First-principles data

Calculations on MgGeN2 in R-3m (-0.5% uniaxial strain along [1-100]) with WC yield a volume of 9.7 Å³/atom. Calculations on Fe$_{7}$Ga$_{3}$ in C2/m, No. 12 with DFT-r2SCAN yield a volume of 12.3 Å³/atom.